DFT results

Within vdW-DF-cx, TaMn2Fe2Cd intermetallic (C2) is found to have a density of electronic states g(E) within roughly 0.4 eV on either side of the Fermi level of 0.984 states/eV per atom, a spin polarisation near the Fermi level of 21.47 % and a maximum site-projected spin moment of 1.400 μ_B.
A neutral vacant Ir site (Va_Ir) (site 2 of 3) in La4Ir3Cu intermetallic (Pmm2) (32-atom supercell) was studied in hybrid DFT (HSE06), where its density of electronic states g(E) within roughly 0.4 eV on either side of the Fermi level equals 0.534 states/eV per atom.
Sc-site Hf (Hf_Sc) (site 1 of 4) in Sc9ZrIn2 intermetallic (P4/mmm) (1 in every 18 substituted) was studied in MS-PBEl, where its density of electronic states g(E) within roughly 0.4 eV on either side of the Fermi level equals 1.285 states/eV per atom.
Within DFT (r2SCAN), C-site S (S_C) in Ta2CN (P-6m2) (1 in every 8 substituted) is found to have a density of electronic states g(E) within roughly 0.4 eV on either side of the Fermi level of 0.430 states/eV per atom.
Within MS-PBEl, a neutral Pd vacancy (site 1 of 5) in MnPd14Ag (P4/mmm) (32-atom cell) is found to have a density of electronic states g(E) within roughly 0.4 eV on either side of the Fermi level of 1.193 states/eV per atom, a spin polarisation near the Fermi level of -5.76 %, a net spin magnetic moment per cell of 14.87 μ_B and a maximum site-projected spin moment of 4.158 μ_B.
VSe2 (P63/mmc) was studied in rVV10, where its density of electronic states g(E) within roughly 0.4 eV on either side of the Fermi level equals 0.567 states/eV per atom, its spin polarisation near the Fermi level equals -2.52 % and its maximum site-projected spin moment equals 0.908 μ_B.
Ge-site Si (Si_Ge) in Sc5Ge2Te2 (Cmce) (1 in every 8 substituted) was studied in DFT (r2SCAN), where its density of electronic states g(E) within roughly 0.4 eV on either side of the Fermi level equals 0.787 states/eV per atom.
A neutral vacant Si site (Va_Si) (site 3 of 3) in calcium platinum zinc silicide (Ca2Pt3ZnSi4) (P-4m2) (40-atom supercell) was studied in hybrid DFT (HSE06), where its density of electronic states g(E) within roughly 0.4 eV on either side of the Fermi level equals 0.303 states/eV per atom.
Within rVV10, Te-site Se (Se_Te) (site 3 of 3) in zirconium telluride (ZrTe3) (P21/m) (1 in every 24 substituted) is found to have a density of electronic states g(E) within roughly 0.4 eV on either side of the Fermi level of 0.340 states/eV per atom.
YAu intermetallic (P21/m) was studied in DFT (LDA), where its density of electronic states g(E) within roughly 0.4 eV on either side of the Fermi level equals 0.657 states/eV per atom.
Within hybrid DFT (HSE06), Te-site Se (Se_Te) (site 1 of 3) in Sc4SiTe3 (P2/c) (1 in every 12 substituted) is found to have a density of electronic states g(E) within roughly 0.4 eV on either side of the Fermi level of 0.355 states/eV per atom.
Sb-site In (In_Sb) in yttrium palladium antimonide (Y2Pd6Sb3) (P31m) (1 in every 9 substituted) was studied in DFT (r2SCAN), where its density of electronic states g(E) within roughly 0.4 eV on either side of the Fermi level equals 0.409 states/eV per atom.